Relaxed structures from a DFT study of PF3 adsorbed on Al/Rh-terminated RhAl(110) precovered with 5.9 Al(CH3) per nm²

They can include metastable forms and reference structures, such as a clean host or a free molecule. Learned potentials proposed many of the starting structures, and made any amorphous part.

A slab (Al38C6F3H18PRh32), relaxed in rev-vdW-DF2 with the first 32 atoms held:
98
Lattice="10.3569 0 0 -3.4523 9.7646 0 0 0 25" pbc="T T F"
Rh 0.863 1.221 6
Al 3.452 1.221 6
Rh 6.042 1.221 6
Al 8.631 1.221 6
Al 0 3.662 6
Rh 2.589 3.662 6
Al 5.178 3.662 6
Rh 7.768 3.662 6
Rh -0.863 6.103 6
Al 1.726 6.103 6
Rh 4.315 6.103 6
Al 6.905 6.103 6
Al -1.726 8.544 6
Rh 0.863 8.544 6
Al 3.452 8.544 6
Rh 6.042 8.544 6
Al 0 0 8.114
Rh 2.589 0 8.114
Al 5.178 0 8.114
Rh 7.768 0 8.114
Rh -0.863 2.441 8.114
Al 1.726 2.441 8.114
Rh 4.315 2.441 8.114
Al 6.905 2.441 8.114
Al -1.726 4.882 8.114
Rh 0.863 4.882 8.114
Al 3.452 4.882 8.114
Rh 6.042 4.882 8.114
Rh -2.589 7.324 8.114
Al 0 7.324 8.114
Rh 2.589 7.324 8.114
Al 5.179 7.324 8.114
Rh 0.843 1.241 10.216
Al 3.454 1.225 10.215
Rh 6.053 1.218 10.24
Al 8.639 1.216 10.229
Rh 7.789 3.643 10.214
Al -0.006 3.67 10.231
Rh 2.577 3.666 10.243
Al 5.177 3.655 10.213
Al 1.715 6.107 10.23
Rh 4.294 6.118 10.209
Al 6.906 6.106 10.22
Al -1.726 8.541 10.224
Rh 0.881 8.526 10.217
Al 3.457 8.543 10.223
Rh -0.868 6.112 10.262
Rh 6.046 8.538 10.252
Rh 2.619 0.045 12.288
Al 5.162 0.011 12.289
Al 6.922 2.428 12.33
Al 1.715 2.452 12.33
Rh 6.016 4.838 12.283
Al 3.473 4.872 12.286
Al 8.565 4.876 12.313
Al 5.172 7.266 12.342
Al -3.373 9.757 12.311
Rh 2.59 7.327 12.431
Al -0.018 7.386 12.39
Rh 4.342 9.747 12.438
Rh -0.86 2.445 12.461
Rh 4.32 2.442 12.456
Rh 0.842 4.905 12.457
Rh 7.751 7.315 12.483
Al 3.323 1.135 14.32
Al 5.32 3.738 14.315
Al 8.822 1.073 14.375
Al -0.118 3.759 14.397
Al 1.937 5.973 14.364
Al 3.283 8.67 14.36
P 7.588 7.183 14.623
F 8.14 5.911 15.428
F 6.165 7.204 15.38
F -2.087 8.254 15.589
C 5.689 3.691 16.246
C 2.541 5.667 16.221
C 2.776 8.991 16.243
C 9.219 0.719 16.276
C 3.075 1.228 16.269
C -0.29 3.894 16.359
H 3.579 6.012 16.353
H 1.74 8.667 16.433
H 6.301 0.295 16.497
H -0.086 0.966 16.49
H 2.534 2.154 16.529
H 6.365 2.845 16.465
H 2.502 4.598 16.48
H 5.618 9.422 16.519
H 2.488 0.378 16.644
H 6.193 4.611 16.576
H 9.05 3.608 16.67
H -0.118 4.924 16.702
H 4.032 1.251 16.812
H 0.415 3.238 16.891
H 4.786 3.553 16.859
H 3.425 8.444 16.945
H 8.595 1.31 16.963
H 1.923 6.203 16.959

A slab (Al38C6F3H18PRh32), relaxed in rev-vdW-DF2 with the first 32 atoms held:
98
Lattice="10.3569 0 0 -3.4523 9.7646 0 0 0 25" pbc="T T F"
Rh 0.863 1.221 6
Al 3.452 1.221 6
Rh 6.042 1.221 6
Al 8.631 1.221 6
Al 0 3.662 6
Rh 2.589 3.662 6
Al 5.178 3.662 6
Rh 7.768 3.662 6
Rh -0.863 6.103 6
Al 1.726 6.103 6
Rh 4.315 6.103 6
Al 6.905 6.103 6
Al -1.726 8.544 6
Rh 0.863 8.544 6
Al 3.452 8.544 6
Rh 6.042 8.544 6
Al 0 0 8.114
Rh 2.589 0 8.114
Al 5.178 0 8.114
Rh 7.768 0 8.114
Rh -0.863 2.441 8.114
Al 1.726 2.441 8.114
Rh 4.315 2.441 8.114
Al 6.905 2.441 8.114
Al -1.726 4.882 8.114
Rh 0.863 4.882 8.114
Al 3.452 4.882 8.114
Rh 6.042 4.882 8.114
Rh -2.589 7.324 8.114
Al 0 7.324 8.114
Rh 2.589 7.324 8.114
Al 5.179 7.324 8.114
Rh 0.843 1.24 10.209
Al 3.459 1.23 10.212
Rh 6.054 1.219 10.248
Al 8.639 1.218 10.23
Rh 7.788 3.641 10.222
Al -0.004 3.668 10.228
Rh 2.584 3.673 10.248
Al 5.175 3.657 10.221
Rh -0.875 6.104 10.246
Al 1.72 6.11 10.23
Rh 4.289 6.115 10.222
Al 6.902 6.099 10.223
Al -1.729 8.54 10.215
Rh 0.888 8.532 10.209
Al 3.459 8.542 10.228
Rh 6.047 8.534 10.246
Rh 2.62 0.044 12.277
Al 5.176 0.007 12.305
Al 1.733 2.441 12.305
Rh 6.006 4.832 12.292
Al 8.579 4.858 12.337
Al 5.172 7.267 12.337
Al -0.052 7.4 12.296
Al -3.364 9.741 12.296
Al 6.923 2.43 12.356
Rh 0.836 4.917 12.435
Al 3.435 4.897 12.356
Rh 4.357 9.751 12.435
Rh -0.845 2.443 12.46
Rh 4.318 2.445 12.46
Rh 2.584 7.342 12.46
Rh 7.744 7.29 12.477
Al 3.362 1.094 14.314
Al 5.254 3.77 14.323
Al 8.89 1.042 14.368
Al 0.11 3.629 14.382
Al 1.472 6.288 14.369
Al 3.383 8.639 14.382
P 7.588 7.07 14.612
F 8.099 5.745 15.375
F 6.169 7.11 15.375
F -2.052 8.083 15.609
H 0.234 0.6 16.202
C 9.491 0.575 16.19
C 0.832 6.7 16.19
H 0.489 7.746 16.201
C 3.313 1.028 16.278
C 0.482 3.523 16.321
C 5.335 3.887 16.283
C 3.156 8.959 16.319
H -0.023 6.075 16.472
H 5.733 9.325 16.471
H 2.718 0.179 16.644
H 6.935 0.204 16.608
H 0.717 2.5 16.631
H 1.326 4.165 16.611
H 5.938 4.748 16.606
H 2.111 8.844 16.627
H 4.328 0.94 16.695
H 2.88 1.952 16.691
H 5.778 2.977 16.721
H 4.328 3.991 16.72
H -0.393 3.849 16.908
H 3.75 8.242 16.91
H 9.131 1.266 16.967
H 1.604 6.593 16.967

A slab (Al38C6H18Rh32), relaxed in rev-vdW-DF2 with the first 32 atoms held:
94
Lattice="10.3569 0 0 -3.4523 9.7646 0 0 0 25" pbc="T T F"
Rh 0.863 1.221 6
Al 3.452 1.221 6
Rh 6.042 1.221 6
Al 8.631 1.221 6
Al 0 3.662 6
Rh 2.589 3.662 6
Al 5.178 3.662 6
Rh 7.768 3.662 6
Rh -0.863 6.103 6
Al 1.726 6.103 6
Rh 4.315 6.103 6
Al 6.905 6.103 6
Al -1.726 8.544 6
Rh 0.863 8.544 6
Al 3.452 8.544 6
Rh 6.042 8.544 6
Al 0 0 8.114
Rh 2.589 0 8.114
Al 5.178 0 8.114
Rh 7.768 0 8.114
Rh -0.863 2.441 8.114
Al 1.726 2.441 8.114
Rh 4.315 2.441 8.114
Al 6.905 2.441 8.114
Al -1.726 4.882 8.114
Rh 0.863 4.882 8.114
Al 3.452 4.882 8.114
Rh 6.042 4.882 8.114
Rh -2.589 7.324 8.114
Al 0 7.324 8.114
Rh 2.589 7.324 8.114
Al 5.179 7.324 8.114
Rh 0.844 1.234 10.217
Al 3.451 1.22 10.227
Rh 6.047 1.221 10.235
Al 8.636 1.218 10.231
Rh 7.787 3.648 10.217
Al -0.005 3.664 10.231
Rh 2.584 3.661 10.235
Al 5.18 3.662 10.227
Rh -0.822 6.079 10.217
Al 1.723 6.106 10.233
Rh 4.299 6.124 10.222
Al 6.914 6.125 10.227
Al -1.736 8.521 10.227
Rh 0.88 8.523 10.222
Al 3.455 8.54 10.233
Rh 6.001 8.568 10.217
Rh 2.615 0.038 12.299
Al 5.157 0.008 12.29
Al 1.712 2.445 12.333
Al 6.92 2.437 12.332
Rh 6.016 4.844 12.299
Al 3.474 4.874 12.29
Al 8.538 4.943 12.341
Rh -2.589 7.323 12.252
Al -3.359 9.703 12.34
Rh -0.863 2.441 12.442
Rh 0.844 4.894 12.449
Rh 2.589 7.323 12.445
Al 5.247 7.269 12.436
Al -0.068 7.377 12.436
Rh 4.334 9.752 12.449
Rh 4.316 2.441 12.465
Al 3.314 1.11 14.321
Al 5.318 3.77 14.321
Al 8.869 1.059 14.367
Al -0.236 3.821 14.368
Al 1.894 5.978 14.367
Al 3.286 8.668 14.367
C 9.329 0.741 16.261
C 3.035 1.127 16.269
C 5.601 3.749 16.268
C -0.691 4.131 16.264
C 2.336 5.655 16.267
C 2.847 8.988 16.268
H 6.336 0.299 16.502
H -0.032 1.15 16.491
H 6.222 2.879 16.547
H 8.671 3.721 16.495
H 2.301 4.579 16.5
H -0.72 5.213 16.471
H 3.347 6.019 16.51
H 1.837 8.624 16.513
H 5.907 9.423 16.463
H 2.504 0.218 16.593
H 2.414 1.995 16.551
H 6.135 4.656 16.594
H 3.973 1.201 16.838
H 4.665 3.674 16.84
H 1.633 6.158 16.95
H 3.552 8.485 16.948
H 8.615 1.192 16.967
H 0.025 3.677 16.965
